zirconium disulphide (space group R-3m, #166); DFT (LDA); lowest optical phonon frequency at Γ (imaginary shown as negative) 158.9 1/cm
Be4Se3O (space group P-43m); DFT (LDA); lowest optical phonon frequency at Γ (imaginary shown as negative) 146.0 1/cm; relative permittivity ε_r (electronic contribution, averaged over directions) 6.196; polarization-averaged long-wavelength refractive index 2.489; n_e − n_o 0.000